First-principles data

* amorphous In-Ga-O with In:Ga = 1:1, O atom (bonded to 4 In; 2.69 Å from the defect) at an O vacancy holding two H (charge 0; as two H on metals; the missing O was bonded to 2 In and 1 Ga; nearest metals Ga at 1.9 Å, In at 2.1 Å, In at 2.2 Å, Ga at 3.6 Å and In at 3.7 Å): LAK on r2SCAN geometries (remark: such values missed their lab check; a learned potential made the glass) C_Q (e²qQ/h) of ¹⁷O 2.89 MHz
* amorphous In-Zn-O with In:Zn = 1:3, O atom (bonded to 1 In and 3 Zn; 3.06 Å from the defect) at interstitial H (charge +1; as a hydroxyl; nearest metals Zn at 2.4 Å, Zn at 2.4 Å, Zn at 2.5 Å, Zn at 2.9 Å and Zn at 2.9 Å): r²SCAN (remark: such values missed their lab check; a learned potential made the glass) C_Q (e²qQ/h) of ¹⁷O 1.05 MHz, asymmetry parameter of the nuclear quadrupole interaction 0.07